First-principles data

Within r²SCAN, cobalt platinum silicide (CoPt<sub>2</sub>Si<sub>3</sub>) in P2<sub>1</sub>/m, #11 is found to have an average distance d<sub>avg</sub> from Pt to the 6 nearest atoms of 2.510 angstrom.
Within PBEsol+DMFT, the (10-10) facet of iron nickel germanide (FeNiGe) in P6<sub>3</sub>/mmc, #194 (d<sub>slab</sub> = 10.4 Å) (remark: not the ground state) is found to have a maximum long-time d-shell magnetic moment in the paramagnetic phase of 2.230 μB and a largest instantaneous d-electron local moment of 2.565 μB.
Within MVS, substitutional Ta on the Ti site in intermetallic TiCu<sub>2</sub> in Fd-3m, #227 (1 out of 8) is found to have a density of states N(E) averaged over approximately E<sub>F</sub> ± 0.4 eV of 0.755 states/eV per atom, a near-E<sub>F</sub> spin polarization of 12.85 % and a maximum site-projected spin moment of 1.243 μB.
Within PBEsol+D3(BJ), the (100) facet of Ag<sub>2</sub>SbS<sub>3</sub> in Imm2, #44 (d<sub>slab</sub> = 9.2 Å) is found to have an IP of 5.53 eV.
The (010) facet of barium scandium gold telluride (BaScAuTe<sub>3</sub>) in P2<sub>1</sub>/m, #11 (d<sub>slab</sub> = 13.0 Å) was studied in HSEsol, where its theoretical bandgap energy equals 1.64 eV.
H<sub>4</sub>Mn<sub>2</sub>P<sub>2</sub>SO<sub>9</sub> in P1, #1 (two solute atoms far from each other) was studied in GGA-PBEsol (remark: not the ground state), where its net spin magnetic moment per cell equals 16 μB and its maximum site-projected spin moment equals 3.350 μB.
Within PET-MAD-S 1.6 (machine-learned potential), the (110) facet of intermetallic Ba<sub>2</sub>SrCa in F-43m, #216 (d<sub>slab</sub> = 13.3 Å) is found to have a specific surface energy of 0.37 J/m2.
Within HSE06, the (001) surface of Mg2GeO4 in Fddd (5.4 Å film) is found to have a specific surface energy of 0.99 J/m2.
Within GGA-PBEsol, MgInBi in Pnma (remark: without LO-TO splitting) is found to have an ω<sub>max</sub>(Γ) of 194 1/cm.
lanthanum iridium silver antimonide (La<sub>2</sub>Ir<sub>3</sub>AgSb<sub>4</sub>) in P-4m2, #115 was studied in r²SCAN, where its lattice constant a equals 4.635 angstrom and its lattice constant c equals 10.50 angstrom.
Within SevenNet-0 (machine-learned potential), AgO in P42/mmc is found to have a C11 of 90.46 GPa, a C12 of 93.73 GPa, a C13 of 94.53 GPa, a C33 of 206.6 GPa and a C44 of 10.41 GPa.
Within GAM, the (110) surface of HfTiSe4 in Imma (7.7 Å film) (remark: doubtful: it includes the strain energy of another functional's geometry) is found to have a specific surface energy of 0.22 J/m2.
SnHgCu<sub>2</sub>Se<sub>2</sub>S<sub>2</sub> in Fmm2, #42 was studied in HSE06 (remark: doubtful: it includes the strain energy of another functional's geometry), where its enthalpy of mixing ΔH<sub>mix</sub> from the I-42m end members Cu<sub>2</sub>HgSnSe<sub>4</sub> and Cu<sub>2</sub>HgSnS<sub>4</sub> equals 6.577 meV per atom.
Within LDA+U, barium iridium nickel oxide (Ba<sub>2</sub>IrNiO<sub>6</sub>) in Fm-3m, #225 (remark: doubtful: the moment doesn't fit the electron count, so bands are partly filled on this k-mesh) is found to have a maximum site-projected spin moment of 1.758 μB.
Within PET-OMat-S (machine-learned potential), Zn<sub>3</sub>Hg<sub>2</sub>Se<sub>2</sub>STe<sub>2</sub> in Cm, #8 is found to have a bulk modulus B<sub>0</sub> of 45 GPa.
cadmium zinc sulfide (CdZn<sub>3</sub>S<sub>4</sub>) in Cm, #8 was studied in PET-MAD-S 1.6 (machine-learned potential), where its E<sub>f</sub> equals -0.95 eV atom⁻¹.
The (110) surface of SnGe2 in Imma (8.0 Å film, hydrogen-capped) was studied in PET-OMat-S (machine-learned potential), where its surface energy referenced to the bulk and molecular H<sub>2</sub> equals 0.306 J/m2.
Substitutional As on the Te site (site 1 of 2) in Y<sub>4</sub>SiGeTe<sub>2</sub> in P2/m, #10 (1 out of 8) was studied in LDA (remark: doubtful: it includes the strain energy of another functional's geometry), where its ΔE<sub>sub</sub> equals 0.58 eV.
Within r²SCAN, the (0001) facet of intermetallic Ca<sub>2</sub>IrZn<sub>6</sub> in P-3m1, #164 (d<sub>slab</sub> = 17.9 Å) is found to have a specific surface energy of 1.01 J/m2.
Within PET-OMat-S (machine-learned potential), AlInPSb in Cc, #9 is found to have a modulus of rigidity (Hill average) of 29.47 GPa, a VRH Young's modulus of 74.89 GPa, a Poisson's ratio (Hill) of 0.270, a H<sub>V</sub> (empirical estimate) of 4.450 GPa, a longitudinal wave velocity of the polycrystalline aggregate of 4.610 km/s and a transverse sound velocity v<sub>t</sub> of the polycrystalline aggregate of 2.586 km/s.
Cu<sub>2</sub>MgP<sub>2</sub>O<sub>8</sub> in P1, #1 was studied in HSE06, where its theoretical energy of the lowest unoccupied state relative to the highest occupied state equals 3.640 eV and its maximum site-projected spin moment equals 0.792 μB.
Ag2HgSiOTeSe2 in Cm was studied in BEEF-vdW (remark: doubtful: it includes the strain energy of another functional's geometry), where its enthalpy of mixing ΔH<sub>mix</sub> from the Cm end members Ag<sub>2</sub>HgSiOTe<sub>3</sub> and Ag<sub>2</sub>HgSiOSe<sub>3</sub> equals 7.005 meV per atom.
Within HSE06, the (110) facet of intermetallic La<sub>3</sub>Zn<sub>2</sub>Al in P4/mmm, #123 (d<sub>slab</sub> = 10.4 Å) (remark: doubtful: it includes the strain energy of another functional's geometry) is found to have a specific surface energy of 0.80 J/m2.
Within HSE06, the (110) facet of intermetallic MnCo<sub>5</sub> in P4/mmm, #123 (d<sub>slab</sub> = 6.9 Å) is found to have a theoretical bandgap energy of 0.00 eV.